Q: What does optB88-vdW//r2SCAN+rVV10 give for the reaction O-H* + Ru(tmm)(CO)3 → O-Ru(CO)3(tmm·H)* (Ru(tmm)(CO)3 = tricarbonyl(trimethylenemethane)ruthenium) at a full inhibitor layer of butyltrihydroxysilane (bound by Si(nBu)(OH)3 → SiC4H11O3* + H*; 2.8 per nm²), less one molecule per cell, on methylated amorphous SiO2 (a model of SiOCH), with 2.8 Si-CH3 and 1.4 OH per nm² (1.45 nm² cell) (remark: not checked against measurements; a higher saddle may lie on the way; a surface atom is drawn up, over an unknown barrier; an unconfirmed saddle; one patch of a glass that a learned potential made; the slab may have a lower form)?
A: The ETS relative to the separated reactants is 0.73 eV, the reaction barrier from the adsorbed state is 1.73 eV and the ΔETS, inhibited minus uninhibited surface, each at its best site is 0.51 eV.